| compound | symmetry | theory | result | expt. |
|---|---|---|---|---|
| Sn2Ge2TeS5 | P21 | rVV10 | density 4.061 g/cm³; ⟨dNN⟩ 2.389 Å; lattice parameter along the a axis 6.984 Å; lattice parameter b 10.63 Å; cell length c 7.684 Å; conventional-cell β 106.0 degrees | - |
| CdAsP | I2_12_12_1 | r²SCAN | density 5.061 g/cm³; ⟨dNN⟩ 2.426 Å; lattice parameter along the a axis 4.600 Å; lattice parameter b 7.623 Å; cell length c 8.172 Å; avg. distance from As to its 4 NNs 2.534 Å | - |
| PbCsCl3 | Amm2 | PBE | density 4.035 g/cm³; ⟨dNN⟩ 3.036 Å; lattice parameter along the a axis 5.794 Å; lattice parameter b 11.26 Å; cell length c 11.26 Å; avg. distance from Cl to its 2 NNs 2.893 Å | PbCsCl3 (cubic perovskite, Pm-3m): density 4.168 g/cm³ (323 K, X-ray) |
| Si5C3Sn2 | Cm | PBE | density 4.190 g/cm³; ⟨dNN⟩ 2.063 Å; lattice parameter along the a axis 10.32 Å; lattice parameter b 3.076 Å; cell length c 10.94 Å; conventional-cell β 109.1 degrees | - |
| GeSc2Te2S2 | I-4m2 | LDA | density 5.000 g/cm³; ⟨dNN⟩ 2.648 Å; lattice parameter along the a axis 5.591 Å; cell length c 10.24 Å; avg. distance from Te to its 4 NNs 2.807 Å; avg. distance from S to its 4 NNs 2.678 Å | - |
| Sn2CdPb3TeSe5 | Cmmm | PBEsol | density 7.490 g/cm³; ⟨dNN⟩ 2.933 Å; lattice parameter along the a axis 6.089 Å; lattice parameter b 18.09 Å; cell length c 6.013 Å; avg. distance from Te to its 6 NNs 3.044 Å | - |
| Hf2AlRbS6 | P4/mmm | PBE | density 4.263 g/cm³; ⟨dNN⟩ 2.516 Å; lattice parameter along the a axis 7.216 Å; cell length c 4.950 Å; average distance between each S atom and its closest neighbour 2.379 Å | - |
| InGaO3 | R-3 | PBE | density 6.642 g/cm³; ⟨dNN⟩ 2.013 Å; lattice parameter along the a axis 5.305 Å; cell length c 14.31 Å; avg. distance from In to its 6 NNs 2.220 Å | - |
| GaAl2Nb | I-4m2 | PBE | density 5.657 g/cm³; ⟨dNN⟩ 2.709 Å; avg. distance from Ga to its 12 NNs 2.830 Å; avg. distance from Al to its 12 NNs 2.830 Å | - |
| ordered Sn0.375Si0.625 | P-43m | PBEsol | density 4.119 g/cm³; ⟨dNN⟩ 2.468 Å; lattice parameter along the a axis 5.850 Å; avg. distance from Si to its 4 NNs 2.508 Å; avg. distance from Sn to its 4 NNs 2.580 Å | - |
| NbTiO4 | Pc | PBEsol | density 5.125 g/cm³; ⟨dNN⟩ 1.983 Å; lattice parameter along the a axis 5.571 Å; lattice parameter b 4.723 Å; cell length c 5.589 Å; conventional-cell β 115.6 degrees | - |
| PbSrBa2F4Cl2I2 | Pm | PBEsol | density 5.502 g/cm³; ⟨dNN⟩ 2.758 Å; lattice parameter along the a axis 8.100 Å; lattice parameter b 4.249 Å; cell length c 8.507 Å; conventional-cell β 90.12 degrees | - |
| ordered SnPtS2Te1.75Se0.25 | P3m1 | PBE+D3(BJ) | density 7.560 g/cm³; ⟨dNN⟩ 2.639 Å; lattice parameter along the a axis 7.735 Å; cell length c 10.53 Å; avg. distance from Se to its 3 NNs 2.508 Å; avg. distance from Te to its 3 NNs 2.781 Å | - |
| ordered In0.5Al0.5Te | P-6m2 | PBE+D3(BJ) | density 5.049 g/cm³; ⟨dNN⟩ 2.717 Å; lattice parameter along the a axis 4.186 Å; cell length c 17.21 Å; avg. distance from Al to its 4 NNs 2.669 Å | - |
| Zr2TaTiSi8 | C222 | PBEsol | density 5.823 g/cm³; ⟨dNN⟩ 2.587 Å; lattice parameter along the a axis 8.416 Å; lattice parameter b 8.738 Å; cell length c 4.932 Å; avg. distance from Ti to its 10 NNs 2.738 Å | - |
| ordered Mg0.75Zn0.25Te0.25Se0.75 | Imma | r²SCAN | density 4.819 g/cm³; ⟨dNN⟩ 2.706 Å; lattice parameter along the a axis 7.798 Å; lattice parameter b 11.32 Å; cell length c 7.849 Å; avg. distance from Te to its 6 NNs 2.794 Å | - |
| Sn2VNb5 | P-4m2 | PBE | density 8.557 g/cm³; ⟨dNN⟩ 2.690 Å; lattice parameter along the a axis 5.263 Å; cell length c 5.275 Å; avg. distance from V to its 14 NNs 3.057 Å; avg. distance from Nb to its 14 NNs 3.061 Å | - |
| rhombohedral SbI3 | R-3 | PBE+D3(BJ) | density 5.169 g/cm³; ⟨dNN⟩ 3.017 Å; lattice parameter along the a axis 7.389 Å; cell length c 20.48 Å; avg. distance from Sb to its 6 NNs 3.033 Å | density 4.92 g/cm³ (rhombohedral, 298 K), a = 7.466, c = 20.89 Å (BiI3 type, rhombohedral, hexagonal axes) |
| InAgBr4 | P2_1/c | r²SCAN | density 5.097 g/cm³; ⟨dNN⟩ 2.676 Å; lattice parameter along the a axis 7.956 Å; lattice parameter b 6.464 Å; cell length c 7.769 Å; conventional-cell β 117.8 degrees | - |
| HgZnCd4Te6 | Pm | r²SCAN | density 6.010 g/cm³; ⟨dNN⟩ 2.776 Å; lattice parameter along the a axis 7.947 Å; lattice parameter b 4.581 Å; cell length c 11.24 Å; conventional-cell β 90.07 degrees | - |
| ZrSi2N4 | Imma | PBEsol | density 4.781 g/cm³; ⟨dNN⟩ 1.869 Å; lattice parameter along the a axis 5.854 Å; lattice parameter b 5.885 Å; cell length c 8.204 Å; avg. distance from Zr to its 6 NNs 2.127 Å | - |
| ordered Pb2SnSe0.5S0.5Te2 | Cm | r²SCAN | density 7.231 g/cm³; ⟨dNN⟩ 2.992 Å; lattice parameter along the a axis 23.32 Å; lattice parameter b 4.468 Å; cell length c 7.890 Å; conventional-cell β 109.5 degrees | - |
| NbTaScLaO8 | C2 | LDA | density 6.843 g/cm³; ⟨dNN⟩ 1.951 Å; lattice parameter along the a axis 6.896 Å; lattice parameter b 10.76 Å; cell length c 5.008 Å; conventional-cell β 130.1 degrees | - |
| V3Nb2TaN6 | Amm2 | r²SCAN | density 8.660 g/cm³; ⟨dNN⟩ 2.113 Å; lattice parameter along the a axis 5.395 Å; lattice parameter b 8.640 Å; cell length c 4.966 Å; avg. distance from Nb to its 6 NNs 2.166 Å | - |